Crystal  Case  Method  Remark  Result
amorphous Si₃N₄ film surface with NH₂ and NH site densities of 4.3 and 4.3 nm⁻², respectively  reaction N-H* + Ru(EtCp)2 → N-Ru(EtCp)* + EtCpH (Ru(EtCp)2 = bis(ethylcyclopentadienyl)ruthenium) at a full inhibitor layer of 1,2-ethanedithiol (bound by ethanedithiol + NH2* → C2H5S2* + NH3; 3.4 per nm²), 1.16 nm² cell  optB88-vdW//r2SCAN+rVV10  not checked against measurements; an unconfirmed saddle; its edge-sharing tetrahedra may be unusually reactive; one patch of a glass that a learned potential made; the reference layer relaxed to a lower form; the slab has a lower form  energy of the transition state with respect to the separated reactants 2.22 eV; ΔE‡ shift of the TS level by the inhibitor (inhibited − uninhibited, best site on each) 0.92 eV
bare TiN(100)  reaction [I]* + Ru(EtCp)2 → EtCp* + [I]Ru(EtCp) (Ru(EtCp)2 = bis(ethylcyclopentadienyl)ruthenium) at a full inhibitor layer of iodoethane (bound by EtI → C2H5* + I*; 1.7 per nm²), 1.78 nm² cell, gas at 10 Pa  transition-state theory on optB88-vdW//r2SCAN+rVV10  not checked against measurements; no saddle was found; the products lie above the transition state; with estimated vibrations  decadic logarithm of the reaction probability per incident molecule at 250 °C -18.4
amorphous SiO2 with 4.1 OH per nm²  reaction O-H* + Cu(hfac)2 → O-Cu(hfac)* + Hhfac (Cu(hfac)2 = bis(hexafluoroacetylacetonato)copper) at a full inhibitor layer of (dimethylamino)trimethylsilane (bound by SiMe3(NMe2) + H* → SiC3H9* + C2H7N; 2.8 per nm²), less one molecule per cell,, 1.45 nm² cell  ωB97M-V//r2SCAN+rVV10  not checked against measurements; an unconfirmed saddle; one patch of a glass that a learned potential made; the slab has a lower form  energy of the transition state with respect to the separated reactants 0.18 eV; reaction barrier from the adsorbed state 1.20 eV; ΔE‡ shift of the TS level by the inhibitor (inhibited − uninhibited, best site on each) 0.54 eV
clean W(110) surface  reaction HfCp(NMe2)3 → C11H22HfN3* + H* (by C-H scission; HfCp(NMe2)3 = (cyclopentadienyl)tris(dimethylamido)hafnium) at a full inhibitor layer of butanethiol (bound by BuSH → C4H9S* + ½ H2; 6.1 per nm²), less one molecule per cell,, 1.48 nm² cell, gas at 10 Pa  transition-state theory on rev-vdW-DF2//r2SCAN+rVV10  not checked against measurements; from a constrained structure, not a true saddle; the reference layer relaxed to a lower form; with estimated vibrations  Arrhenius activation energy for reaction from the adsorbed state (250 °C) 5.23 eV; log10 k_fwd (k_fwd in s⁻¹, adsorbed reactant) at 250 °C -42.2; decadic logarithm of the reaction probability per incident molecule at 250 °C -57.1
AlN(0001), with NH2 on three in four of the top Al atoms and NH3 on the rest, carrying the product of N-H* + MoCp2H2 → N-MoH2(C5H5)* + CpH  reaction MoH2(C5H5)* + H2 → MoH3* + CpH, 1.00 nm² cell  r2SCAN+rVV10  not checked against measurements; the polar slab has an unscreened field; the precursor's own reaction is doubtful  reaction energy with the products still adsorbed, referenced to the separated reactants -0.14 eV; reaction energy between isolated reactants and isolated products 2.18 eV; desorption energy E_des of the gas-phase product 2.32 eV
hydroxylated monoclinic ZrO2(-111), with 4.5 bridging OH per nm², carrying the product of Ru(acac)2(CO)2 → Ru(acac)(CO)2* + acac*  H2 adsorbed, 1.33 nm² cell  transition-state theory on r2SCAN+rVV10  not checked against measurements; the precursor's own reaction is doubtful  log₁₀ of the Arrhenius prefactor for desorption of the intact molecule, in s⁻¹, at 250 °C 12.7; log10 of the molecular desorption rate constant in s⁻¹ at 150 °C 12.8; log10 of the molecular desorption rate constant in s⁻¹ at 250 °C 12.8; log10 of the molecular desorption rate constant in s⁻¹ at 350 °C 12.8; log10 of the molecular desorption rate constant in s⁻¹ at 450 °C 12.7
a-HfO₂ (6.7 OH nm⁻²) bearing Mo(cht)(CO)₂* from Mo(cht)(CO)₃ → Mo(cht)(CO)₂* + CO  reaction Mo(cht)(CO)2* + H2 → Mo(cht)(CO)(H2)* + CO (with further changes of bonds), 1.19 nm² cell  r2SCAN+rVV10  not checked against measurements; a higher saddle may lie on the way; a lower path may exist; one patch of a glass that a learned potential made; the precursor's own reaction is doubtful; the reference surface relaxed to a lower form; the surface rearranged as it relaxed  reaction barrier from the adsorbed state 2.65 eV; energy of the transition state with respect to the separated reactants 2.54 eV
bare Ru(0001)  reaction Ru(EtCp)2 → C14H17Ru* + H* (by C-H scission; Ru(EtCp)2 = bis(ethylcyclopentadienyl)ruthenium) at a full inhibitor layer of 1-hexene (bound by BuCHCH2 → C6H11* + ½ H2; 4.4 per nm²), less one molecule per cell,, 1.57 nm² cell, gas at 10 Pa  transition-state theory on rev-vdW-DF2//r2SCAN+rVV10  not checked against measurements; an unconfirmed saddle; assumes that the H is carried off; with estimated vibrations  log10 of the net rate per site in s⁻¹ at 150 °C, ignoring competing reactions 1.8; log10 of the net rate per site in s⁻¹ at 250 °C, ignoring competing reactions 1.1; log10 of the net rate per site in s⁻¹ at 350 °C, ignoring competing reactions 0.7
clean Cu(111) surface  trihydrido(trimethylamine)aluminium adsorbed on a full inhibitor layer of aniline (bound by aniline → C6H6N* + ½ H2; 5.4 per nm²), 1.48 nm² cell  r2SCAN+rVV10  -  interatomic distance of the closest molecule–inhibitor hydrogen–hydrogen pair 2.32 Å; precursor Al height relative to the top of the undisturbed layer (highest heavy atom) 3.7 Å; Q_Bader(adsorbate) 0.01 e
(2×1) oxygen-covered Mo(110) surface (½ ML in threefold sites)  bis(ethylcyclopentadienyl)ruthenium adsorbed on a full inhibitor layer of aniline (bound by aniline → C6H6N* + ½ H2; 3.9 per nm²), 1.82 nm² cell  r2SCAN+rVV10  not checked against measurements  molecular adsorption energy (negative if bound) -0.71 eV
Si0.5Ge0.5(100)-(2×1), with one H on each dimer atom  reaction PH2(tBu) → PH(tBu)* + H* (PH2(tBu) = (tert-butyl)phosphine), 1.22 nm² cell  ωB97M-V//r2SCAN+rVV10  not checked against measurements; one random arrangement of the alloy  reaction energy with the products still adsorbed, referenced to the separated reactants -0.53 eV
uncovered cubic TaN(100) in a distorted form  reaction HfCl4 → HfCl3* + Cl* at a full inhibitor layer of acetic acid (bound by AcOH → C2H3O2* + ½ H2; 5.2 per nm²), 1.54 nm² cell  optB88-vdW//r2SCAN+rVV10  not checked against measurements; its electronic state is in doubt; the ideal slab's distortion is peculiar to this cell  reaction barrier from the adsorbed state 1.76 eV
clean Ir(111) surface  reaction RuCp2 → Ru(C5H5)* + C5H5* (RuCp2 = bis(cyclopentadienyl)ruthenium), 1.02 nm² cell  optB88-vdW//r2SCAN+rVV10  r2SCAN+rVV10 missed its lab check on barriers; crowded by its periodic images; from a constrained structure, not a true saddle; the adsorbed molecule has a nearly broken bond  reaction barrier from the adsorbed state 1.53 eV
native cobalt oxide, modelled as wurtzite CoO(0001) with 5.7 bridging OH/nm²  reaction MoCl5 → MoCl4* + Cl* at a full inhibitor layer of 3-hexyne (bound by hexyne + H* → C6H11*; 2.8 per nm²), less one molecule per cell,, 1.40 nm² cell, gas at 10 Pa  transition-state theory on optB88-vdW//r2SCAN+rVV10  not checked against measurements; a surface atom is drawn up, over an unknown barrier; the product can fall back, so it assumes a further step that takes 1 s; this method nearly closes the oxide's gap; with estimated vibrations  log10 of the net rate per site in s⁻¹ at 250 °C, ignoring competing reactions 3.6; log10 of the net rate per site in s⁻¹ at 400 °C, ignoring competing reactions 3.0; log10 of the net rate per site in s⁻¹ at 550 °C, ignoring competing reactions 2.6
amorphous MoO3 with 4.1 OH per nm² (a model of molybdenum's native oxide)  reaction O-H* + MoO2Cl2 → O-MoO2Cl* + HCl at a full inhibitor layer of ethanol (bound by EtOH + OH* → C2H5O* + H2O; 3.4 per nm²), less one molecule per cell,, 1.46 nm² cell, gas at 10 Pa  transition-state theory on rev-vdW-DF2//r2SCAN+rVV10  not checked against measurements; a structure isn't fully relaxed; from a constrained structure, not a true saddle; one patch of a glass that a learned potential made; with estimated vibrations  log10 of the net rate per site in s⁻¹ at 250 °C, ignoring competing reactions -1.2; log10 of the net rate per site in s⁻¹ at 400 °C, ignoring competing reactions -1.2; log10 of the net rate per site in s⁻¹ at 550 °C, ignoring competing reactions -1.1
hydroxylated (0001) surface of wurtzite ZnO with 5.6 bridging OH groups per nm²  reaction O-H* + Ru(EtCp)2 → O-Ru(EtCp)* + EtCpH (Ru(EtCp)2 = bis(ethylcyclopentadienyl)ruthenium) at a full inhibitor layer of (dimethylamino)trimethylsilane (bound by SiMe3(NMe2) + H* → SiC3H9* + C2H7N; 2.8 per nm²), 1.44 nm² cell  rev-vdW-DF2//r2SCAN+rVV10  not checked against measurements; from a constrained structure, not a true saddle; the polar slab has an unscreened field  energy of the transition state with respect to the separated reactants 4.61 eV; reaction barrier from the adsorbed state 5.07 eV; ΔE‡ shift of the TS level by the inhibitor (inhibited − uninhibited, best site on each) 3.60 eV